First-principles data

Formula  Symmetry  Case  Method  Remark  Substitution energy [eV]
Sc₆Sn₂Si  P31m  substitutional Ti on the Sc site (12-fold site), 1 of 18 replaced  DFT-r2SCAN  doubtful  -0.7
ThSi2-type yttrium disilicide  I4₁/amd  substitutional Ti on the Y site, 1 of 10 replaced  DFT-r2SCAN  -  2.1
CsMg₄P₂As  P4/mmm  substitutional Ge on the As site, 1 of 4 replaced  DFT-r2SCAN  -  2.2
Sc₆MoO₁₂  R-3  substitutional Mn on the Sc site, 1 of 18 replaced  r²SCAN+rVV10  doubtful: it includes the strain energy of another functional's geometry  4.7
LiVSe₂  R3m  substitutional Sn on the vanadium site, 1 of 7 replaced  MS-B86bl  doubtful: it includes the strain energy of another functional's geometry  1.1
ordered Sn₀.₅Ge₀.₄₃₇₅Si₀.₀₆₂₅  P1  substitutional Pb on the Sn site (site 3 of 8), 1 of 16 replaced  vdW-DF-cx  doubtful: it includes the strain energy of another functional's geometry  0.7
Ga₂NAs  Pm  substitutional P on the N site (site 3 of 3), 1 of 6 replaced  SCAN+rVV10  doubtful: it includes the strain energy of another functional's geometry  -0.6
ordered Zr₀.₇₅Ti₀.₂₅Rh  P4/mmm  substitutional Ta on the Zr site (12-fold site), 1 of 12 replaced  DFT-r2SCAN  doubtful  0.8
Ru₂B₃  P6₃/mmc  substitutional Zr on the Ru site, 1 of 16 replaced  BEEF-vdW  -  1.0
BeZn₇Te₈  Amm2  substitutional Ga on the Zn site (site 2 of 4), 1 of 14 replaced  r²SCAN+SOC  doubtful: it includes the strain energy of another functional's geometry  1.2
Sc₃Zn₉Al₂  C2/m  substitutional Nb on the Sc site (12-fold site), 1 of 6 replaced  DFT-HSE06  -  1.7
ScAl₂B₃N₆  Cm  substitutional Zn on the Al site (site 2 of 2), 1 of 6 replaced  GAM  doubtful: it includes the strain energy of another functional's geometry  3.1
Mg₃Pd₂AuGa₃  P-62m  substitutional Cu on the Mg site, 1 of 9 replaced  DFT-PBEsol  doubtful  1.1
CaScSe₂  P4/mmm  substitutional Hf on the Ca site, 1 of 8 replaced  DFT (LDA)  doubtful: it includes the strain energy of another functional's geometry  2.1
K₂MoO₃S  P-1  substitutional Se on the S site, 1 of 4 replaced  AM05  doubtful: it includes the strain energy of another functional's geometry  0.3
ordered TaW₀.₅Mo₀.₅Se₄  P3m1  substitutional I on the Se site (site 1 of 8), 1 of 24 replaced  optB88-vdW  doubtful: it includes the strain energy of another functional's geometry  0.2